an O vacancy with added 2 F near the interface of amorphous HfO2 on amorphous InGaZnO4, 5.7 Å into the amorphous HfO2 from interface 1
functional: r2SCAN
remark: one site in one model; a lower structure may be missing; includes a wider rearrangement of the stack; not checked against measurements
binding energy (positive if bound) relative to 2 separate atoms of interstitial F 5.5 Å into the amorphous HfO2, Fermi level at the VBM of amorphous InGaZnO4: 2.36 eV